Simulation summary

| crystal | space group | system | functional | hole conductivity effective mass (directional harmonic mean) [m_e] |
|---|---|---|---|---|
| LiScS2 | R-3m | at 4 GPa | optB88-vdW | 0.688 |